First-principles data

Formula, System, Method, Remark, ⁷¹Ga quadrupolar coupling constant C_Q [MHz]
"InGaZnO₄ (amorphous, quench rate = 3 K/ps)", "Ga atom (bonded to 4 O; 4.00 Å from the defect) at an O vacancy holding one H (charge -1; as H on metal; the missing O was bonded to 2 In and 1 Ga; nearest metals Ga at 1.5 Å, In at 1.8 Å, In at 2.3 Å, Zn at 3.1 Å and Zn at 3.2 Å)", LAK on r2SCAN geometries, "such values missed their lab check; a learned potential made the glass; it may ionize in a larger cell; metals trap two of the electrons, and in HSE06 such forms are almost never as stable as charge +1", 16.4
non-crystalline Ga₂O₃, "Ga atom (bonded to 4 O; 3.46 Å from the defect) at an O vacancy holding two H (charge 0; as two H on metals; the missing O was bonded to 3 Ga; nearest metals Ga at 1.7 Å, Ga at 1.9 Å, Ga at 2.1 Å, Ga at 2.9 Å and Ga at 3.2 Å)", HSE06 on r2SCAN geometries, such values missed their lab check; a learned potential made the glass, -17.9